{"compound": "Ba4PtP", "space_group": "P2/m", "method": "PBEsol", "bulk modulus [GPa]": 14}
{"compound": "ScHf₂Zr₂", "space_group": "C2/m, no. 12", "method": "PET-OMAD-S (machine-learned potential)", "bulk modulus [GPa]": 88}
{"compound": "YPt₄In", "space_group": "F4̄3m, no. 216", "method": "PBEsol", "bulk modulus [GPa]": 185}
{"compound": "Zn₃NF₃", "space_group": "Pm3̄m, no. 221", "method": "PET-MAD-S 1.6 (machine-learned potential)", "bulk modulus [GPa]": 137}
{"compound": "CdBe₃SeTe₃", "space_group": "Amm2, no. 38", "method": "PET-OMat-S+D3(BJ) (machine-learned potential)", "bulk modulus [GPa]": 57}
{"compound": "LaGdLu₂Co₄Si₄", "space_group": "Imm2, no. 44", "method": "PBEsol", "bulk modulus [GPa]": 83}
{"compound": "zincblende SnSi", "method": "AFQMC", "bulk modulus [GPa]": 73}
{"compound": "CaMgTe₂", "space_group": "R3̄m, no. 166", "method": "MACE-MPA-0 (machine-learned potential)", "bulk modulus [GPa]": 41}
{"compound": "Pd₄GeSi", "space_group": "P4/mmm, no. 123", "method": "PBEsol", "bulk modulus [GPa]": 169}
{"compound": "Cd4SSe2Te", "space_group": "P-4m2", "method": "Stillinger-Weber (force field)", "bulk modulus [GPa]": 51}
{"compound": "PtNi3S6", "space_group": "R3", "method": "PBEsol", "bulk modulus [GPa]": 138}
{"compound": "chalcopyrite InGaSb₂", "method": "PBEsol", "bulk modulus [GPa]": 47}
{"compound": "Pd9Cd2In", "space_group": "P-3m1", "method": "PBEsol", "bulk modulus [GPa]": 170}
{"compound": "MgCuInSn", "space_group": "P3m1, no. 156", "method": "PBEsol", "bulk modulus [GPa]": 58}
{"compound": "PdCuPO", "space_group": "P4/nmm", "method": "MACE-MPA-0 (machine-learned potential)", "bulk modulus [GPa]": 97}
{"compound": "TiMoCo₆", "space_group": "P4/mmm, no. 123", "method": "PET-OMat-S (machine-learned potential)", "bulk modulus [GPa]": 204}